We ran r2SCAN on the (011) surface of BaNi2Al5 in Immm (ending in Al over Ni) and found that its electron work function is 4.25 eV.

When the monoclinic Y6GaTe5(10-1) surface in C2/m, #12 (Y-terminated, with Y4GaTe5 beneath) is calculated with r2SCAN+rVV10, the electron work function is 3.19 eV.

We ran r2SCAN on the tetragonal TlCu4Se3(102) surface in P4/mmm, #123 (Cu-terminated, with Cu and Se beneath) and found that its electron work function is 4.88 eV.

We ran r2SCAN on the orthorhombic FeCo2Ge2(001) surface in Pmma, #51 (Ge-terminated, with Co beneath) and found that its electron work function is 4.75 eV.

We ran r2SCAN on the orthorhombic Sr2CaSn5(001) surface in Cmcm, #63 (Sn-terminated, with 2 Sr beneath) and found that its electron work function is 3.52 eV.

When the cubic ordered CoGa0.5Al0.5(111) surface in Fm-3m, #225 (Ga-terminated, with Co beneath) is calculated with r2SCAN, the electron work function is 5.01 eV.

When the orthorhombic Zr4NiN2(130) surface in Cmcm, #63 (Ni-terminated, with Zr beneath) is calculated with r2SCAN, the electron work function is 3.58 eV.

We ran r2SCAN on the orthorhombic ZrPd5(001) surface in Cmmm, #65 (terminated by 3 Pd, with ZrPd2 beneath) and found that its electron work function is 4.72 eV.